| crystal | symmetry | case | theory | remark | γ_surf [J/m2] |
|---|---|---|---|---|---|
| Ca2Cu2Sn | C2/c | (100) surface, 14.1 Å film | HISS | doubtful: it includes the strain energy of another functional's geometry | 0.9 |
| Ga3 Mg1 Pt1 (100) | I4mm, #107 | film thickness 5.7 Å | MACE-MPA-0 (machine-learned potential) | - | 0.8 |
| Ba1 Ca3 Pd1 (10-10) | P63/mmc, #194 | film thickness 7.0 Å | optB88-vdW | doubtful: it includes the strain energy of another functional's geometry | 0.4 |
| Hg2Zn3Se4Te | R3m | (010) surface, 4.2 Å film | MS-B86bl | doubtful: it includes the strain energy of another functional's geometry | 0.1 |
| B19 MoRh | Pmma | (001) surface, 19.1 Å film | optB88-vdW | doubtful: it includes the strain energy of another functional's geometry | 2.4 |
| Pd3 Pt4 Ru1 (100) | I4/mmm, #139 | film thickness 7.7 Å | r²SCAN | - | 2.1 |
| rutile VO2 (110) | P42/mnm, #136 | film thickness 6.4 Å | SevenNet-l3i5 (machine-learned potential) | - | 0.5 |
| Al3 Ru1 Sc2 (10-10) | P63/mmc, #194 | film thickness 4.6 Å | r²SCAN | - | 1.5 |
| Ir2 La1 Sc1 Ti1 (100) | I-4m2, #119 | film thickness 4.3 Å | r²SCAN | - | 1.3 |
| Hf1 Ni2 Si2 (100) | I4/mmm, #139 | film thickness 3.7 Å | PET-OMat-S (machine-learned potential) | - | 2.0 |
| Se1 Si1 Y2 (11-20) | R-3m, #166 | film thickness 12.1 Å | mBEEF | doubtful: it includes the strain energy of another functional's geometry | 1.2 |
| FePt2 | I41/amd | (101) surface, 7.6 Å film | PBEsol | - | 2.6 |
| Sc3RuPd2 | P4/mmm | (110) surface, 9.1 Å film | PET-OMAD-S (machine-learned potential) | - | 1.5 |
| Co1 Ni3 (10-10) | R-3m, #166 | film thickness 5.6 Å | HSE06 | doubtful: it includes the strain energy of another functional's geometry | 1.6 |
| KTl2Br3 | Immm | (010) surface, 9.8 Å film | HSE06 | - | 0.1 |
| Co2 Sc1 Ti1 (110) | P4/mmm, #123 | film thickness 8.4 Å | r²SCAN | doubtful | 2.1 |